Calculations on tetragonal KCaWReO$_{8}$ (space group No. 88) with DFT-r2SCAN yield a magnetization M of 0.00 μ_B/atom.
With r2SCAN+rVV10, we obtain for Na2LaSbS4 (space group C2) a magnetization M of 0.00 μ_B/atom.
With r2SCAN+rVV10, we obtain for TiMo2Te6 (space group Cm) (remark: the magnetic order is undecided) a magnetization M of 0.00 μ_B/atom.
Calculations on trigonal SmEr$_{9}$Bi$_{2}$Pt$_{2}$Sn$_{7}$Ge$_{3}$O$_{42}$ (space group No. 164) with DFT-r2SCAN (remark: 4f moments left out) yield a magnetization M of 0.00 μ_B/atom.
With DFT-r2SCAN, we obtain for Mg9Ag6Sb8 (space group F-43m) a magnetization M of 0.00 μ_B/atom.
Calculations on monoclinic BaS$_{8}$ (space group No. 5) with DFT-r2SCAN yield a magnetization M of 0.00 μ_B/atom.
Calculations on tetragonal CaNi$_{2}$Si$_{2}$ (space group No. 139) with r2SCAN+rVV10 yield a magnetization M of 0.00 μ_B/atom.
Calculations on orthorhombic palladium phosphide sulfide (space group No. 60) with r2SCAN+rVV10 yield a magnetization M of 0.00 μ_B/atom.